When a Hg₀.₃₇₅Mg₀.₆₂₅S₀.₈₁₂₅Se₀.₁₈₇₅/CdSSe (25% Se) heterostructure, strained to InP (110) is calculated with HSE06 with spin–orbit coupling, the conduction band step from Hg₀.₃₇₅Mg₀.₆₂₅S₀.₈₁₂₅Se₀.₁₈₇₅ to CdS₀.₇₅Se₀.₂₅ is -0.0828 eV, the valence band step from CdS₀.₇₅Se₀.₂₅ to Hg₀.₃₇₅Mg₀.₆₂₅S₀.₈₁₂₅Se₀.₁₈₇₅ is -0.120 eV, the theoretical energy gap of Hg₀.₃₇₅Mg₀.₆₂₅S₀.₈₁₂₅Se₀.₁₈₇₅ is 2.06 eV and the theoretical energy gap of CdS₀.₇₅Se₀.₂₅ is 1.86 eV. We ran HSE06 with spin–orbit coupling on a Si/SiSn (12.5% Sn) heterostructure, strained to Si (110) and found that its conduction band step from Si to Si₀.₈₇₅Sn₀.₁₂₅ is -0.227 eV, its valence band step from Si₀.₈₇₅Sn₀.₁₂₅ to Si is -0.526 eV, its theoretical energy gap of Si is 1.12 eV and its theoretical energy gap of Si₀.₈₇₅Sn₀.₁₂₅ is 0.370 eV. When a PbZr₀.₇₅Ti₀.₂₅O₃/Sr₀.₅Pb₀.₅Hf₀.₇₅Ti₀.₂₅O₃ heterostructure, strained to Sr₀.₅Pb₀.₅Hf₀.₇₅Ti₀.₂₅O₃ (001) is calculated with a dielectric-dependent hybrid with spin–orbit coupling (remark: this method failed a lab check: barrier for electrons), the conduction band step from PbZr₀.₇₅Ti₀.₂₅O₃ to Sr₀.₅Pb₀.₅Hf₀.₇₅Ti₀.₂₅O₃ is 0.244 eV. When a GaN/AlGaN (37.5% Al) heterostructure, strained to Al₀.₃₇₅Ga₀.₆₂₅N (0001) is calculated with HSE06 with spin–orbit coupling, the conduction band step from GaN to Al₀.₃₇₅Ga₀.₆₂₅N is 0.426 eV, the theoretical energy gap of GaN is 3.28 eV and the theoretical energy gap of Al₀.₃₇₅Ga₀.₆₂₅N is 4.03 eV. We ran HSE06 with spin–orbit coupling on a ZnCdSe (87.5% Zn)/Zn₀.₇₅Cd₀.₁₈₇₅Mg₀.₀₆₂₅Se heterostructure, strained to Zn₀.₈₇₅Cd₀.₁₂₅Se (001) and found that its conduction band step from Zn₀.₈₇₅Cd₀.₁₂₅Se to Zn₀.₇₅Cd₀.₁₈₇₅Mg₀.₀₆₂₅Se is -0.0641 eV, its valence band step from Zn₀.₇₅Cd₀.₁₈₇₅Mg₀.₀₆₂₅Se to Zn₀.₈₇₅Cd₀.₁₂₅Se is 0.0451 eV, its theoretical energy gap of Zn₀.₈₇₅Cd₀.₁₂₅Se is 2.14 eV and its theoretical energy gap of Zn₀.₇₅Cd₀.₁₈₇₅Mg₀.₀₆₂₅Se is 2.12 eV. We ran HSE06 with spin–orbit coupling on a ZnMgSe (25% Zn)/HgCdS (12.5% Hg) heterostructure, strained to InP (001) and found that its conduction band step from Zn₀.₂₅Mg₀.₇₅Se to Hg₀.₁₂₅Cd₀.₈₇₅S is -1.16 eV, its valence band step from Hg₀.₁₂₅Cd₀.₈₇₅S to Zn₀.₂₅Mg₀.₇₅Se is -0.111 eV, its theoretical energy gap of Zn₀.₂₅Mg₀.₇₅Se is 3.11 eV and its theoretical energy gap of Hg₀.₁₂₅Cd₀.₈₇₅S is 1.84 eV. When an AlGaN (12.5% Al)/AlGaN (43.75% Al) heterostructure, strained to AlN (0001) is calculated with HSE06 with spin–orbit coupling, the conduction band step from Al₀.₁₂₅Ga₀.₈₇₅N to Al₀.₄₃₇₅Ga₀.₅₆₂₅N is 0.398 eV, the theoretical energy gap of Al₀.₁₂₅Ga₀.₈₇₅N is 3.58 eV and the theoretical energy gap of Al₀.₄₃₇₅Ga₀.₅₆₂₅N is 4.26 eV. When a β-Al₀.₂₅In₀.₅Ga₁.₂₅O₃/β-AlIn₀.₅Ga₀.₅O₃ heterostructure, strained to β-Al₀.₂₅In₀.₅Ga₁.₂₅O₃ (001) is calculated with a dielectric-dependent hybrid with spin–orbit coupling, the conduction band step from β-Al₀.₂₅In₀.₅Ga₁.₂₅O₃ to β-AlIn₀.₅Ga₀.₅O₃ is 0.241 eV, the theoretical energy gap of β-Al₀.₂₅In₀.₅Ga₁.₂₅O₃ is 4.53 eV and the theoretical energy gap of β-AlIn₀.₅Ga₀.₅O₃ is 5.02 eV. When a GaAs/Al₀.₂₅Ga₀.₇₅As₀.₈₁₂₅P₀.₁₈₇₅ heterostructure, strained to GaAs (001) is calculated with HSE06 with spin–orbit coupling, the conduction band step from GaAs to Al₀.₂₅Ga₀.₇₅As₀.₈₁₂₅P₀.₁₈₇₅ is 0.263 eV, the valence band step from Al₀.₂₅Ga₀.₇₅As₀.₈₁₂₅P₀.₁₈₇₅ to GaAs is 0.200 eV, the theoretical energy gap of GaAs is 1.30 eV and the theoretical energy gap of Al₀.₂₅Ga₀.₇₅As₀.₈₁₂₅P₀.₁₈₇₅ is 1.77 eV. When an InGaP (50% In)/InAlP (81.25% In) heterostructure, strained to GaAs (001) is calculated with HSE06 with spin–orbit coupling, the conduction band step from In₀.₅Ga₀.₅P to In₀.₈₁₂₅Al₀.₁₈₇₅P is -0.0619 eV, the valence band step from In₀.₈₁₂₅Al₀.₁₈₇₅P to In₀.₅Ga₀.₅P is -0.00467 eV, the theoretical energy gap of In₀.₅Ga₀.₅P is 1.94 eV and the theoretical energy gap of In₀.₈₁₂₅Al₀.₁₈₇₅P is 1.87 eV. We ran HSE06 with spin–orbit coupling on a GaSb/In₀.₇₅Al₀.₂₅As₀.₇₅Sb₀.₂₅ heterostructure, strained to GaSb (001) and found that its conduction band step from GaSb to In₀.₇₅Al₀.₂₅As₀.₇₅Sb₀.₂₅ is -0.525 eV, its valence band step from In₀.₇₅Al₀.₂₅As₀.₇₅Sb₀.₂₅ to GaSb is 0.467 eV, its theoretical energy gap of GaSb is 0.589 eV and its theoretical energy gap of In₀.₇₅Al₀.₂₅As₀.₇₅Sb₀.₂₅ is 0.531 eV. We ran HSE06 with spin–orbit coupling on an AlAsSb (6.25% Sb)/Al₀.₃₁₂₅Ga₀.₆₈₇₅As₀.₁₂₅Sb₀.₈₇₅ heterostructure, strained to InP (001) and found that its conduction band step from AlAs₀.₉₃₇₅Sb₀.₀₆₂₅ to Al₀.₃₁₂₅Ga₀.₆₈₇₅As₀.₁₂₅Sb₀.₈₇₅ is 0.363 eV, its valence band step from Al₀.₃₁₂₅Ga₀.₆₈₇₅As₀.₁₂₅Sb₀.₈₇₅ to AlAs₀.₉₃₇₅Sb₀.₀₆₂₅ is -0.970 eV, its theoretical energy gap of AlAs₀.₉₃₇₅Sb₀.₀₆₂₅ is 1.56 eV and its theoretical energy gap of Al₀.₃₁₂₅Ga₀.₆₈₇₅As₀.₁₂₅Sb₀.₈₇₅ is 0.952 eV.